Simulation summary

IrBiS (Pca21) | r²SCAN | K0 139 GPa
LaInTe2 (R-3m) | r²SCAN+rVV10 | K0 30 GPa
AgPd3Sr4 (Pmm2) | r²SCAN | K0 40 GPa
hcp Al (P63/mmc) | r²SCAN | K0 89 GPa; vs experiment: Al (Fm-3m): bulk modulus 70 GPa (typical value)
TiSiS (P4/nmm) | r²SCAN | K0 137 GPa
Sn2CaS4 (Pnma) | r²SCAN+rVV10 | K0 43 GPa
C32H28MnO10 (P-1) | r²SCAN+rVV10 | K0 20 GPa
CuCoTi4 (P4/mmm) | r²SCAN | K0 138 GPa
ZnCuRhMg (Pmmm) | r²SCAN | K0 132 GPa
Ta3Se4 (C2/m) | r²SCAN | K0 99 GPa
langasite-type TaGa3Ca3Si2O14 | r²SCAN | K0 113 GPa
Al2C (P-3m1) | r²SCAN | K0 135 GPa
Mg3RhIr2Ga3 (P-62m) | r²SCAN | K0 134 GPa
Y5Ge2O12 (C2/m) | r²SCAN | K0 168 GPa
Bi3Au2 (P63/mmc) | r²SCAN+rVV10 | K0 81 GPa
AuTi2C (R-3m) | r²SCAN | K0 171 GPa